Simulation summary

r2SCAN predicts that Li₂Hg₃O₃ in Cm, #8 has a V/N of 17 Å^3/atom.
r2SCAN+rVV10 gives Rb₄HfSiS₆ in Cm, #8 (no spin) a V/N of 31 Å^3/atom.